Task: estimate the DFT (r2SCAN) result for Ge at the (10-12)[1-210] symmetric tilt grain boundary in hcp Ru (substituting for Ru 3.4 Å from the boundary plane, one solute atom per 0.69 nm²) (remark: this method missed its lab check).
Answer: segregation energy relative to a substitutional site in bulk Ru (negative = favorable segregation) -0.08 eV

Q: What does RPBE give for Ag at the Ru(0001)/N-terminated WC-type TaN(0001) coincidence interface (one solute per 1.01 nm² of interface, lattice-matched at 16:13 surface cells with a 13.9° twist, mismatch strain of 2.2% and 2.2% taken up by TaN) (remark: not checked against measurements; an idealized interface, with no sites tried inside the TaN)?
A: The minimum segregation energy over all sites, relative to a substitutional site in bulk Ru (negative if bound) is -0.93 eV.

Task: estimate the DFT (r2SCAN) result for S at the Ru(0001)/bcc Ta(110) coincidence interface (substitutional Ru site, distance to interface 0.7 Å, area per solute atom 0.76 nm², surface unit cell ratio 6:5, rotation angle 19.5°, Ta strain 0.2% and -1.8%) (remark: not checked against measurements; an idealized interface, with no sites tried inside the Ta).
Answer: segregation energy relative to a substitutional site in bulk Ru (negative = favorable segregation) -1.19 eV

Task: estimate the RPBE result for Fe at the coincidence interface between Ru(0001) and β-Si<sub>3</sub>N<sub>4</sub>(0001) (one solute per 1.58 nm² of interface, lattice-matched at 25:3 surface cells with a 30° twist, mismatch strain of 2.6% and 2.6% taken up by Si<sub>3</sub>N<sub>4</sub>) (remark: not checked against measurements; an idealized interface, with no sites tried inside the Si3N4).
Answer: minimum segregation energy over all sites, relative to a substitutional site in bulk Ru (negative if bound) -0.48 eV

Q: What does RPBE give for F at the coincidence interface of Ru(0001) with N-terminated TiN(111) (one solute atom per 1.01 nm², matched at 16:13 surface cells, rotated by 13.9°, TiN strained by 0.3% and 0.3%) (remark: not checked against measurements; an idealized interface, with no sites tried inside the TiN)?
A: The minimum segregation energy over all sites, relative to a substitutional site in bulk Ru (negative if bound) is -2.27 eV.